First-principles data

With HSE, we obtain for trigonal Sn3HgCa2As2Se2 in No. 164 a computed E_gap of 0.1 eV.